Simulation summary

Within PBE0-D3(BJ)//ωB97X-D3(BJ), gas-phase negative ion formation via e⁻ + IrOBr₂ → IrOBr⁻ + Br (remark: not checked against measurements; includes a large, rough spin-orbit shift; a ground state's spin is unsure) is found to have a reaction threshold energy from thermochemistry at 0 K of 0.12 eV. the gas-phase dissociative ionization e⁻ + InMe(dmp) → InMe⁺ + dmp + 2 e⁻ (dmp: 3-dimethylaminopropyl) was studied in B2GP-PLYP-D3(BJ)//ωB97X-D3(BJ) (remark: not checked against measurements), where its reaction threshold energy from thermochemistry at 0 K equals 8.84 eV.